With DD-PBE0 on HSE06 geometries, we obtain for the B–Ca complex (B_Ga–Ca_Ga) in wurtzite gallium mononitride in P63mc (charge 0, spin 1/2, about Cs symmetry, nucleus: Ga with 4 N at 1.88 to 1.96 Å, 1.96 Å from the atom with the most spin, mean of 2 alike) a quadrupole coupling eQVzz/h of ⁶⁹Ga of 19.0 MHz and a net spin on the atom (in its Voronoi cell) of -0.004 electrons.
With LDA, we obtain for monoclinic (P21/c) ZrO2 with C on 1.56% of the anion sites and compensating vacancies on 1.56% of the O sites (stress-free, Zr32CO62 cell) (remark: not checked against measurements) a shortest edge of the pseudocubic cell of 5.100 Å, a middle edge of the pseudocubic cell of 5.175 Å and a longest edge of the pseudocubic cell of 5.262 Å.
Calculations on a C atom (bonded to H and 2 C, and to Ge of the surface; one of 2 alike) of intact adsorbed benzene on clean (100) surface of germanium with p(2×2) ordering of buckled dimers (coverage 0.78 × 10¹⁴ cm⁻²) with r²SCAN ΔSCF on r²SCAN+rVV10 geometries yield a core-level C 1s binding energy (from the vacuum level of the adsorbate-free surface, calibrated to one measured line) of 289.02 eV.
With r²SCAN+rVV10, we obtain for OH adsorbed on InP(100)-(2×2), ending in P dimers with one H each (coverage 0.72 per nm², intact) (remark: a bond of the surface opens) a net Bader charge on the adsorbate of -0.70 e, a vacuum level shift on adsorption of 0.15 eV and a magnitude of the adsorbate's Hirshfeld spin moment of 0.07 μB.
With GGA-PBEsol, we obtain for P42/nmc-phase Hf0.5Zr0.5O2 whose cation sites are 3.12% Ga and whose anion sites are 1.56% F (stress-free, Zr16Hf15GaO63F SQS supercell, one configuration) (remark: the same calculation in r2SCAN+rVV10 missed its lab check; functionals disagree widely) a mean static permittivity (at fixed strain) of 61.5, a lowest principal static permittivity (at fixed strain) of 19.0, a middle principal static permittivity (at fixed strain) of 77.1 and a highest principal static permittivity (at fixed strain) of 88.5.
Calculations on hexagonal 2H-MoS2 (P63/mmc) with S sites 1.56% occupied by Cl (5.8×10²⁰ dopants/cm³) (bulk, supercell with neutral dopants, fixed undoped r2SCAN+rVV10 lattice, Wyckoff site symmetry m, spin-orbit coupling omitted) with LAK on r²SCAN+rVV10 geometries (remark: not checked against measurements; another form is close in energy, and other methods may prefer it) yield a shift on doping of the lowest level into which the conduction band edge splits (majority spin) of -0.051 eV, a spectral weight of the lowest level into which the conduction band edge splits (majority spin) of 55 %, a shift on doping of the second-lowest level into which the conduction band edge splits (majority spin) of 0.062 eV and a spectral weight of the second-lowest level into which the conduction band edge splits (majority spin) of 34 %.
With PBEsol ΔSCF on r²SCAN+rVV10 geometries, we obtain for a C atom (in C12H33HfN4; bonded to 2 H, N and C; one of 4 alike) of reacted Hf(NEtMe)4 (turned into C12H33HfN4 (with H from the slab, on O)) on (0001) surface of β-Si3N4 with OH and NH coverages of 6.0 and 6.0 nm⁻² (coverage 0.67 × 10¹⁴ cm⁻²) (remark: its lab check passed, but had no case like this; the surface is metastable, as it has a lower form; other products may be lower) a core-level C 1s binding energy (from the vacuum level of the adsorbate-free surface, calibrated to one measured line) of 291.00 eV.
Calculations on the recoil ejection of Cu from the surface of initially bare Cu(100), then modified (added Cl: 1.0 per nm²) (kick along the outward normal to the Cu atom, which has 8 Cu-Cu and 1 Cu-Cl bonds to the surface and lies 1.67 Å below the highest atom, 1.01 nm² cell at 0 K) with r²SCAN yield a mean length of its Cu-Cu bonds to the surface (before the kick) of 2.53 Å, a length of its Cu-Cl bond to the surface (before the kick) of 2.46 Å, a Bader charge of the kicked Cu (before the kick) of 0.12 e, a mean Bader charge of the Cl bonded to it (before the kick) of -0.58 e and a mean Bader charge of the Cu bonded to it (before the kick) of 0.03 e.
Calculations on an O atom (of a hydroxyl; neighbours In at 2.09 Å (which has 5 O), In at 2.16 Å (6 O); H at 0.986 Å; 0.99 Å from the defect) at interstitial H (charge +1; as a hydroxyl; nearest metals Ga at 2.4 Å, In at 2.5 Å, In at 2.5 Å, Zn at 2.7 Å and Ga at 2.9 Å) in amorphous multicomponent oxide with In, Ga and Zn cations in a mole ratio of 1:3:2 with HSE06 on r²SCAN geometries (remark: such values missed their lab check; a learned potential made the glass) yield a quadrupole coupling C_Q of ¹⁷O of 7.06 MHz and a field-gradient asymmetry η of 0.31.
Calculations on W substitutional for Cu at the θ-CuAl2 (211) twin boundary (solute on the Cu site 2.8 Å away from the interface plane, boundary area of 0.74 nm² per solute atom) with r²SCAN (remark: not checked against measurements) yield a segregation energy from a substitutional site in bulk CuAl2 (negative if bound) of -0.33 eV.
With PBE0-D3(BJ)/SMD//B3LYP-D4 with no outer waters and a literature proton hydration energy, we obtain for the aqueous half-reaction [VO2F2]⁻ + H2O + e⁻ ⇌ [VOF2(OH)2]²⁻ (remark: the same calculation in ωB97M-V/SMD missed its lab check; the method's mean absolute error on like measurements is 0.38 V) a standard reduction potential vs SHE of -0.34 V.
With r²SCAN on HSE06 geometries, we obtain for N on O's site next to N on O's site in theta-Al2O3 in C2/m (charge +1, spin 1/2, on the O site with 3 Al at a mean 1.79 Å and the O site with 3 Al at a mean 1.79 Å, about C2h symmetry, nucleus: O with 4 Al at 1.76 to 2.00 Å, 2.61 Å from the atom with the most spin, mean of 4 alike) (remark: this charge is never the stable one) a quadrupole coupling eQVzz/h of ¹⁷O of 1.26 MHz and a net spin on the atom (in its Voronoi cell) of 0.002 electrons.